interstitial O near the a-Al2O3/a-SiO2 interface (in amorphous Al2O3, 4.7 Å away from interface 1, relaxed coordination 2 × Al + 1 × O in charge state +1 and 3 × Al in charge state -2) was studied in HISS (remark: one site in one model; includes a wider rearrangement of the stack; the defect moves or rebonds away from this site; not converged with the cell's size; its depth differs with its charge; the same calculation in HSE06 missed its lab check), where its Hubbard U of the defect level, U_eff, with q = -1 as the middle charge state equals -1.07 eV.